Calculated properties

compound & symmetry & theory & remark & result \\
\hline
cobalt diarsenide & P21/c & r2SCAN & - & principal EFG component V_zz at the Co site -3.50 ×10²¹ V/m²; η of the EFG at Co 0.86; magnitude of the Co quadrupole coupling constant 35.6 MHz; highest nuclear quadrupole resonance frequency of cobalt 7.02 MHz \\
Ga3NiZr4 & Pmm2 & r2SCAN & metallic, and in good metals electrons carry most of the heat & Pugh ratio (K/G) 2.07; longitudinal sound velocity 5.45 km s⁻¹; shear sound velocity 2.96 km s⁻¹; v_m 3.30 km s⁻¹; Debye temperature 370 K; κ_ph,min 0.90 W/m-K \\
costibite cobalt antimony sulfide & Pmn21 & r2SCAN & - & intraband plasma frequency 0.40 eV; rms electron group velocity at E_F 1.68 ×10⁵ m/s; ρ_0λ product 542 ×10⁻¹⁶ Ω m²; plasma frequency along the direction where it is lowest 0.34 eV; ω_p,max 0.47 eV; ρλ product along the best axis 432 ×10⁻¹⁶ Ω m² \\
VTiLa2O6 & P21/c & r²SCAN+U & - & principal EFG component V_zz at the La site -10.9 ×10²¹ V/m²; η of the EFG at La 0.41; magnitude of the La quadrupole coupling constant 54.4 MHz; highest nuclear quadrupole resonance frequency of lanthanum 11.4 MHz; principal EFG component V_zz at the Ti site -0.57 ×10²¹ V/m²; η of the EFG at Ti 0.71 \\
Mn6O5F7 & P1 & r²SCAN+U & - & fully spin-polarised energy range at the top of the valence band 1.52 eV; spin splitting between the conduction band edges 2.56 eV \\
Cu2Y2O5 & Pna21 & r2SCAN & - & slope of E_g versus pressure 4.7 meV/GPa; calculated band-gap deformation potential dE_g/d ln V -0.60 eV; calculated change in the smallest direct energy gap per unit volumetric strain -0.50 eV; normalized volume derivative of the magnetic moment, (V/M)(dM/dV) 0.08; K 129 GPa \\
Y5CS5 & C2/m & r2SCAN & - & formation enthalpy -2.1 eV atom⁻¹ \\
Tl3VSe2S2 & Fmm2 & HSE06 & - & calculated smallest direct band-gap energy E_g,dir 2.05 eV; calculated band gap with SOC 2.00 eV; calculated smallest direct gap including spin–orbit coupling (SOC) 2.00 eV \\